crystal & space group & system & measured & theory & remark & result \\
\hline
monoclinic Co₃CuAl₄ & P2/m, No. 10 & - & - & DFT-PBEsol & - & bulk modulus 168 GPa \\
fluorite-type platinum dialuminide & - & Au replacing Al, 1 in every 16 substituted & - & DFT-HSE06 & doubtful & substitution energy 1.59 eV \\
tetragonal VPd & P4/nmm, No. 129 & (100) slab, d_slab = 18.3 Å & - & DFT-PBEsol & - & surface energy 2.35 J/m² \\
cubic MgZrRhIn & F-43m, No. 216 & Hf replacing Zr, 1 in every 16 substituted & - & MN12-SX & - & calculated widest gap near the Fermi level 0.848 eV; calculated gap between filled and empty levels 0.848 eV \\
trigonal LaRh₂P₂ & P3₂21, No. 154 & neutral interstitial P, pure-element reservoirs, 30-atom supercell & - & SevenNet-0 (machine-learned potential) & - & formation energy 1.06 eV \\
triclinic Y₆NiBr₁₀ & P-1, No. 2 & (001) slab, d_slab = 8.3 Å & - & HISS & - & calculated smallest direct gap 1.509 eV \\
trigonal Ga₈P₃As₂Sb₃ & P3m1, No. 156 & Si replacing Ga (next to 1 P and 3 Sb), 1 in every 24 substituted & - & SevenNet-l3i5 (machine-learned potential) & - & substitution energy 0.43 eV \\
cotunnite hafnium dioxide & Pnma, No. 62 & Si replacing Hf, 1 in every 16 substituted & - & MACE-MPA-0 (machine-learned potential) & - & substitution energy 3.79 eV \\
monoclinic AuAg₅Zn₆ & C2/m, No. 12 & (100) slab, d_slab = 20.3 Å & - & DFT-HSE06 & doubtful: it includes the strain energy of another functional's geometry & surface energy 0.88 J/m² \\
Ta8Ni & I4/mmm & (110) surface, 6.7 Å film & - & r2SCAN+rVV10 & - & surface energy 3.10 J/m² \\
orthorhombic HfSi₂C₃ & Imm2, No. 44 & - & - & DFT-r2SCAN & - & lattice constant a 3.207 Å; lattice constant b 9.867 Å; lattice constant c 4.557 Å \\
Au12Ge & Im-3 & - & - & PET-OMat-S (machine-learned potential) & - & volume 18.3 Å³ per atom \\
monoclinic RhGaSe₃ & P2₁/m, No. 11 & 2D sheet, 3L & - & sX-LDA & - & calculated band gap 1.40 eV \\
tetragonal Fe₄Co₃Pd & I4₁/amd, No. 141 & - & - & DFT-PBEsol & - & net magnetic moment 2.09 μB per atom \\
orthorhombic AgRhF₄ & Cmmm, No. 65 & Pd replacing Rh, 25% Pd substitution & - & rVV10 & doubtful: the moment doesn't fit the electron count, so bands are partly filled on this k-mesh & net spin moment of the cell 0.591 μB; largest spin moment on one atom 0.371 μB \\
trigonal K₂CuCoH₆ & P-3m1, No. 164 & (11-20) slab, d_slab = 8.3 Å & - & DFT (LDA) & - & ionization potential 3.53 eV \\
monoclinic Sr₂UCu₂S₅ & C2/m, No. 12 & (010) slab, d_slab = 7.8 Å & - & DFT-HSE06 & - & ionization potential 4.51 eV \\
Mo3Te4 & R-3 & Bi substituting for Mo, 1 in 12 & - & PET-OMat-S (machine-learned potential) & - & substitution energy 2.50 eV \\
orthorhombic K₄ZnBi₂ & C222₁, No. 20 & As replacing Bi, 1 in every 8 substituted & - & DFT-r2SCAN & - & lattice constant a 6.223 Å; lattice constant b 10.53 Å; lattice constant c 17.18 Å; mean distance from the doped site to its nearest neighbour 2.281 Å; change in volume per atom -2.125 % \\
tetragonal Sc₄CoCu₃ & P4/mmm, No. 123 & (110) slab, d_slab = 11.2 Å & - & HISS & - & density of states within about 0.2 eV of the Fermi level 0.451 states/eV per atom; spin polarisation near the Fermi level 16.55 %; largest spin moment on one atom 1.693 μB \\
tetragonal MnPdP & P4/nmm, No. 129 & neutral vacant Pd site, pure-element reservoirs, 24-atom supercell & - & MACE-MPA-0 (machine-learned potential) & - & formation energy 1.13 eV \\
ScPbIO6 & P312 & neutral Sc interstitial, 27-atom cell, from the pure elements & - & MACE-MPA-0 (machine-learned potential) & - & formation energy -5.77 eV \\
orthorhombic MgZnTe₂ & Pnma, No. 62 & - & - & DFT-r2SCAN & - & lattice constant a 11.24 Å; lattice constant b 4.458 Å; lattice constant c 11.56 Å \\
CdSiP2 & I-42d & B substituting for Si, 6.25% B & undoped CdSiP2 (I-42d): band gap 2.2 eV & DFT-HSE06 & - & calculated widest gap near the Fermi level 1.881 eV; calculated gap between filled and empty levels 0.000 eV \\
La2AgZn4Ge3 & C222 & - & - & TM & - & density of states within about 0.4 eV of the Fermi level 0.298 states/eV per atom \\
Al5N4As & Cm & - & - & DFT-r2SCAN & - & density of states within about 0.4 eV of the Fermi level 0.093 states/eV per atom \\
rhombohedral Pb₈Bi₄IBr₃ & R-3m, No. 166 & - & - & PET-MAD-S 1.6 (machine-learned potential) & - & shear modulus (Hill average) 11.42 GPa; Young's modulus (Hill average) 30.54 GPa; elastic constant C11 50.68 GPa; elastic constant C12 19.73 GPa; elastic constant C13 26.39 GPa; elastic constant C33 35.95 GPa \\
YCuS2 & P212121 & (001) surface, 12.4 Å film & - & DFT-PBEsol & - & ionization potential 5.46 eV \\
monoclinic CdZn₃S₄ & Cm, No. 8 & neutral vacant S site (site 3 of 4), pure-element reservoirs, 32-atom supercell & - & DFT-HSE06 & - & formation energy 4.16 eV \\
tetragonal Ag₄Cu₃ & I4mm, No. 107 & neutral vacant Ag site (next to 8 Ag and 5 Cu), 35-atom host supercell, Ag-rich regime & - & SevenNet-l3i5 (machine-learned potential) & - & formation energy 0.96 eV \\
tetragonal CaPd₂SiP & I4mm, No. 107 & - & - & DFT-r2SCAN & - & elastic constant C33 196.8 GPa; elastic constant C44 59.26 GPa; Poisson's ratio (Hill average) 0.327; longitudinal speed of sound in a polycrystal 5.480 km/s; transverse speed of sound in a polycrystal 2.778 km/s; elastic Debye temperature 360.8 K \\
MgGeP2 & I-42d & Rh substituting for Ge, 1 in 8 & - & MGGAC & - & net spin moment of the cell 1.004 μB; largest spin moment on one atom 0.386 μB \\